formula & symmetry & theory & result \\
\hline
Y2MnFe & R3m & r2SCAN+rVV10 & unscreened Drude plasma energy 2.35 eV; lowest bare plasma energy over all polarisations 1.53 eV; lowest volume plasmon energy E$_{p}$ 12.65 eV; total solar absorptance of an opaque surface 47 %; visible light transmittance of a 10 nm film 29 %; hyperbolic window width 0.00 eV \\
GaFe$_{3}$Sc$_{2}$ & No. 166 & r2SCAN & atomic volume 15.2 Å^3/atom \\
Rh$_{3}$CaSi$_{2}$ & No. 74 & r2SCAN & rhodium 4d occupation number per atom 8.5; DOS-weighted average of E − E$_{F}$ over occupied Rh 4d states -2.70 eV; silicon 3p occupation number per atom 2.8; DOS-weighted average of E − E$_{F}$ over occupied Si 3p states -3.97 eV \\
Ba3GeSe5 & Pnma & r2SCAN+rVV10 & m$_{h}$* (∥ a) 0.46 mₑ; hole effective mass along c 2.3 mₑ; b-axis hole mass m$_{h}$,b 4.8 mₑ \\